compound  symmetry  system  functional  remark  result
SiGe (F-43m) with Tl on 6.25% of the Si sites (1.5×10²¹ cm⁻³)  -  ordered alloy, periodic array of neutral dopants, at the undoped r2SCAN lattice  r2SCAN  the same calculation in HSE06 missed its lab check  relative change in the optical effective mass due to spin-orbit coupling for the undoped host at the same hole density in the rigid-band approximation 5 %
N/Ti-terminated TiN(100) with adsorbed Ti(HBr)(NH$_2$)Br$_3$  -  -  rev-vdW-DF2  a bond is so stretched that an adsorbate may be little more than its pieces; some starts fell apart, so it may be short-lived  intramolecular Ti–N bond length of the adsorbed species 2.07 Å; intramolecular N–H bond length of the adsorbed species 1.02 Å
O diffusion along the coincidence interface of Rh(111) with Al-terminated α-Al2O3(0001)  -  commensurate 3:1 interface supercell, rotated 30°, Al$_2$O$_3$ strained -2.2%/-2.2%  RPBE  the same calculation in r2SCAN missed its lab check; an idealized interface; the cell's two interfaces act on each other across the thin layer  ΔE$_{sub}$ of O relative to the most stable O state there 0.15 eV; interstitial O energy relative to the most stable O site there 0.00 eV
gas-phase silylation Mo((CH3)3CN)2(N(CH3)2)2 + SiH4 → Mo((CH3)3CN)2(N(CH3)2)(SiH3) + HN(CH3)2  -  -  PW6B95-D3(BJ)//ωB97X-D3(BJ)  not checked against measurements  ΔH$_{rxn}$ at 298 K 23.9 kJ mol⁻¹
gaseous Te(NH2)  -  name: amidotellurium  ωB97M-V//ωB97X-D3(BJ)  not checked against measurements; a ground state's spin is unsure  adiabatic ionization energy (AIE) 8.16 eV
amorphous InGaZnO_x (In/Ga/Zn molar ratio 3/1/1)  -  In atom (bonded to 5 O and 1 H; to 6 O without the defect; 1.98 Å from the defect) at an O vacancy holding one H (charge +1; as H on metal; the missing O was bonded to 3 In; nearest metals In at 2.0 Å, In at 2.1 Å, In at 2.2 Å, In at 3.2 Å and Ga at 3.6 Å)  HSE06 on r2SCAN geometries  such values missed their lab check, which had only other elements; a learned potential made the glass  ¹¹⁵In nuclear quadrupole coupling constant (C_Q) 172 MHz
monoclinic zirconium(IV) oxide  -  chlorine–vacancy complex (ClO–VO), charge -2, spin 1/2, on the O site with 4 Zr at a mean 2.21 Å and the O site with 3 Zr at a mean 2.09 Å, about C1 symmetry, nucleus: Zr with 6 O at 2.06 to 2.26 Å, 3.47 Å from the atom with the most spin  HSE06  not checked against measurements  quadrupolar coupling constant of ⁹¹Zr -37.9 MHz; asymmetry of the EFG tensor 0.23
amorphous InGaZnO$_4$ bearing 6.9 OH groups per square nanometer  -  O atom (bonded to C and Si, and to Ga of the surface) of intact adsorbed Si(OEt)4, θ = 0.86 nm⁻²  HSE06 ΔSCF on r2SCAN+rVV10 geometries  not checked against measurements; one small patch, and a learned potential made the glass; the surface is metastable, as it has a lower form; partly dissociated, with a bond stretched by over 18%; a bond of the surface opens  O 1s core-level shift relative to O bonded to C and Si in gas-phase TEOS -1.00 eV
polar o-phase (Pca21) HfO$_2$ (011) film with 8 layers of metal ions and vacuum on both sides  -  polarized along c, with OH⁻ and H⁺ bound to the positive and negative surfaces respectively, each at a coverage of 2 per 37 Å²  r2SCAN+rVV10  not checked against measurements; it may have no barrier to the lower form; only metastable  cation layer 7 effective coordination number (layers numbered from the +P face) 6.2; cation layer 8 effective coordination number (layers numbered from the +P face) 5.1
shorted Hf$_{0.5}$Zr$_{0.5}$O$_2$ FeCAP (Pca21 phase, (001) orientation) with RuAl(110) on both sides  -  8 cation planes thick, ordered alloy, CsCl-type RuAl strained to fit the film, abrupt single-domain model, polarization counted from cubic fluorite, at the interface that the polarization points toward  r2SCAN+rVV10  not checked against measurements; the film reconstructed here  number of contacts from film O to electrode Al, normalized by interface area 5.0 per nm²; shortest distance from a film oxygen atom to an electrode aluminum atom 1.83 Å; average O–Al contact length (O in the film, Al in the electrode) 1.91 Å; number of contacts from film O to electrode Ru, normalized by interface area 7.6 per nm²; shortest distance from a film oxygen atom to an electrode ruthenium atom 2.16 Å; average O–Ru contact length (O in the film, Ru in the electrode) 2.33 Å
neutral Ti atom interacting with a neutral I atom in vacuum  -  lowest potential curve found, separated-atom asymptote set to zero  scalar-relativistic Hartree-Fock  not checked against measurements  interaction potential at an internuclear distance of 1.2 Å 85.55 eV; interaction potential at an internuclear distance of 1.3 Å 59.43 eV; interaction potential at an internuclear distance of 1.4 Å 41.91 eV; interaction potential at an internuclear distance of 1.5 Å 29.13 eV; interaction potential at an internuclear distance of 1.6 Å 20.08 eV; interaction potential at an internuclear distance of 1.8 Å 8.748 eV
dimethylaminotrimethylsilane (DMATMS) inhibitor on uncovered Cu(111)  -  molecular adsorption, coverage 1.14 nm⁻²  r2SCAN+rVV10  this method missed its lab check  E$_{slab}$+ads − E$_{slab}$ − E$_{ads}$,free -0.93 eV
hydrogenated a-Si containing 10 atomic percent hydrogen (represented by H$_{12}$Si$_{108}$)  -  reaction Si-Si + H2 → Si-H + H-Si of one molecule with one Si-Si bond, representative site, bond length 2.44 Å, first shell of attacked Si: 4 Si, first shell of leaving Si: 4 Si at 99°, 107°, 132° to the bond  r2SCAN+rVV10  barely checked against measurements; a learned potential made the glass; other bonds change too; probably about 0.2 eV too low, to judge by coupled cluster on molecules; the highest of 4 saddles  reaction barrier measured from the molecule's most stable state beside the bond 2.13 eV
clean NiSi(010) surface (indexed in Pnma with b as the shortest axis)  -  surface Ni atom (bonded to 4 Si, and to Cl of the adsorbate; 0.1 Å above the adsorbate-free surface's top heavy atom; one of 2 alike) beside intact adsorbed SiHCl3, θ = 0.89 nm⁻²  RPBE ΔSCF on r2SCAN+rVV10 geometries  its lab check passed, but had no case like this; the thin slab distorts; the surface is metastable, as it has a lower form; its calibration, in a metal, may not carry over; at best metastable, as a reacted form is lower  Ni 2p3/2 binding energy (referenced to the Fermi level, calibrated to one measured line) 852.84 eV
amorphous SiO2 with 4.1 OH per nm²  -  band of the Si-O stretch of OH bonded to Si (mixed with the motion of the slab's own bonds; 3 modes per cell) at the reacting site before the step O-H* + Si(nPr)(OMe)3 → O-Si(nPr)(OMe)2* + MeOH, 1.5 nm² cell  r2SCAN+rVV10  such values missed their lab check in r2SCAN+rVV10; one small patch, and a learned potential made the glass; less sure, as it couples to atoms that were held  min. harmonic freq. in the band 917 cm⁻¹; harmonic wave number of the uppermost mode in the band 965 cm⁻¹; harmonic wavenumber for polarization perpendicular to the surface 959 cm⁻¹; band position (harmonic, electric vector parallel to the surface) 952 cm⁻¹
reaction Mo(CH2CHCH2)Cp(CO)2* → Mo(CH2CHCH2)Cp(CO)* + CO* on Mo(321)  -  -  rev-vdW-DF2  this method missed its lab check; the barrier may be far too high, as the path may not begin at the reactant's lowest pose  energy barrier for the surface reaction from the adsorbed initial state 1.58 eV; E$_{TS}$ relative to the gas-phase reactant -4.10 eV
rutile TiO2  P42/mnm  interstitial Pd  DD-RSH-CAM  a lower state may be missing; this method missed its lab check on levels  ZPL for capture of a valence-band hole (initial charge state +3) 2.08 eV; d$_{FC}$ (hole capture, initial charge state +3) 1.27 eV; mean phonon energy ħω for hole capture at q = +3 68 meV; lower limit on the Huang–Rhys factor for hole capture by a center of charge +3 18.7; classical hole capture barrier from the configuration coordinate diagram (initial charge +3) 0.13 eV; emission peak energy for radiative hole capture in charge state +3 0.81 eV
gas-phase dissociative electron attachment e⁻ + SiH2Me2 → SiH2Me⁻ + CH3  -  -  ωB97M-V//ωB97X-D3(BJ)  not checked against measurements  0 K thermochemical limit for the reaction 2.72 eV
the reaction Pt(CH3)2(cod)* → Pt(cyclo[CH2CH2CHCHCH2CHCHCH])(CH3)2* + H* on Si-terminated PtSi(011) (axes b < a < c)  -  cod: 1,5-cyclooctadiene  r2SCAN+rVV10//rev-vdW-DF2  this method puts whole depositions too far uphill  energy of reaction with all species adsorbed separately -0.51 eV
amorphous In-Ga-Zn oxide (In:Ga:Zn = 3:1:2)  -  Zn atom (bonded to 4 O at 1.96 to 2.10 Å), defect-free, quenched sample 4  r2SCAN  such values missed their lab check; a learned potential made the glass  C_Q (e²qQ/h) of ⁶⁷Zn -22.4 MHz; asymmetry η$_Q$ of the quadrupole coupling tensor 0.74
180° domain wall on (100) in polar orthorhombic (Pca21) Hf$_{0.5}$Zr$_{0.5}$O$_2$  -  with the tetragonal pattern kept and the polar layers shifted by half a cell, cations ordered in planes that alternate along c, at -3% biaxial strain across the polar axis  HSE06 on r2SCAN+rVV10 geometries  not checked against measurements  E$_{DW}$ 492.3 mJ/m²; barrier to translate the whole wall by one step with each O remaining in its original cation tetrahedron 3.6 mJ/m²
glassy phosphosilicate network of composition Si$_{32}$P$_4$O$_{74}$ with 0.125 P atoms per Si  -  reaction Si-O + NH3 → Si-NH2 + H-O of one molecule with one Si-O bond, one representative site, d(Si–O) = 1.62 Å, ∠Si–O–Si = 131°, attacked Si bound to 4 O, leaving O to 2 Si  PBE0-D3(BJ) on r2SCAN+rVV10 geometries  the glass is a bond-switching model  calculated zone-center band gap of the bare supercell before adding the molecule 7.79 eV; calculated reactant-state energy gap of the cell at the Gamma point (molecule alongside) 6.50 eV; calculated Γ-point band gap of the cell at the transition state 6.79 eV; calculated Γ-point electronic gap of the cell in the reaction's final state 7.24 eV
GaN (gallium mononitride)  -  cobalt on the gallium site (CoGa)  HSE06  less sure for a partly filled d or f shell; the host's gap may be too narrow; this method missed its lab check  charge-state transition level (0/−) referenced to the VBM 1.47 eV; charge-state transition level (0/−) under the CBM 1.75 eV
H$_2$O + Si(OH)$_3$(CH$_2$SiH$_3$) → SiH$_3$(CH$_3$) + Si(OH)$_4$ (in water)  -  in pure water, 1 M undissociated molecules, continuum solvation only  PBE0-D3(BJ)/SMD//B3LYP-D4  checked against only a few measurements  ΔG of reaction (25 °C) -90.2 kJ mol⁻¹